| crystal | symmetry | functional | mean atomic volume [A^3/atom] |
|---|---|---|---|
| monoclinic Ga2Ti3 | C2/m, No. 12 | PET-OMat-S (machine-learned potential) | 16.3 |
| tetragonal AgAl3Ni2 | P4/mmm, No. 123 | DFT (PBEsol) | 13.1 |
| monoclinic Ag3RbTe2 | C2/m, No. 12 | HISS | 37.9 |
| AgBiF4 | P4/mmm | PET-MAD-S 1.6 (machine-learned potential) | 15.2 |